Simulation summary

According to DFT (r2SCAN), In₈Sn (I4/mmm) has an optical absorption per unit volume of a small spherical particle in water between 400 and 700 nm of 4.0 μm²/μm³ and an optical absorption per unit volume of a small spherical particle in water between 700 and 1350 nm of 1.2 μm²/μm³.
According to DFT (r2SCAN), Y₂RhIn (P4/mmm) has an Y–Rh nearest-neighbor distance of 2.96 Å and an Y–In nearest-neighbor distance of 3.31 Å.
According to r2SCAN+rVV10, Ca₃PdSb₂ (Pnma) has a density-of-states mass of conduction electrons of 0.91 m_e, an effective density of states at the conduction band edge at 300 K of 2.2e+19 cm^-3, an energy distance from the lowest conduction band to the next of 0.00 eV, a mh* of 0.47 m_e, a hole density-of-states effective mass of 1.9 m_e and an effective density of states for holes at T = 300 K of 6.3e+19 cm^-3.
At the DFT (r2SCAN) level, MgZrAg₂ (Fm3̄m) shows a shear modulus G of 37.1 GPa, a Young's modulus of elasticity of 99.0 GPa, a transverse contraction ratio of 0.34, a volumetric mass density of 7.26 g/cc, a hydrostatic bulk modulus of 100 GPa and an elastic anisotropy (universal index) of 1.7.
According to r2SCAN+rVV10 shifted to the HSE06 gap, Cs₃Dy₂YTe₆ (C2/m) has a n(589 nm, E ⊥ ab) of 2.61, an index of refraction for a-polarized light (589 nm) of 2.81 and a real part of the refractive index for E ∥ b at 589 nm of 2.81.
According to DFT (r2SCAN), Mg5InGa4 (P4/mmm) has a 11 component of the elastic stiffness tensor in Voigt notation of 56.2 GPa, a 12 component of the elastic stiffness tensor in Voigt notation of 45.0 GPa, a 13 component of the elastic stiffness tensor in Voigt notation of 51.1 GPa, a 33 component of the elastic stiffness tensor in Voigt notation of 51.8 GPa, a 44 component of the elastic stiffness tensor in Voigt notation of 22.0 GPa and a 66 component of the elastic stiffness tensor in Voigt notation of 25.5 GPa.
At the DFT (r2SCAN) level, VCrAlC (P-3m1) shows a 11 component of the elastic stiffness tensor in Voigt notation of 338 GPa, a 12 component of the elastic stiffness tensor in Voigt notation of 80.6 GPa, a 13 component of the elastic stiffness tensor in Voigt notation of 76.0 GPa, a 33 component of the elastic stiffness tensor in Voigt notation of 316 GPa, a 44 component of the elastic stiffness tensor in Voigt notation of 135 GPa and a 14 component of the elastic stiffness tensor in Voigt notation of -7.1 GPa.
According to DFT (r2SCAN), lanthanum tristannide (P6₃/mmc) has a spectral width of the hyperbolic regime of 0.00 eV and a mean imaginary dielectric constant ε₂ due to interband transitions at wavelengths of 800 to 2500 nm of 47.
According to DFT (r2SCAN), Cu₃TaTeSe₂S (Cm) has an E_form of -0.56 eV atom⁻¹.
At the r2SCAN+rVV10 level, Fr₂DyAgCl₆ (Fm3̄m) shows an E_form of -2.22 eV atom⁻¹.
According to r2SCAN+rVV10, magnesium tungstate (C2/c) has a me* at 8° from a of 1.4 m_e, an electron effective mass along a direction 8° from the reciprocal axis c* of 3.0 m_e and an electron effective mass along the b axis of 3.0 m_e.
At the r2SCAN+U level, Sr4Fe3ReO12 (Im-3m) shows a conduction-band effective mass of 5.80 m_e.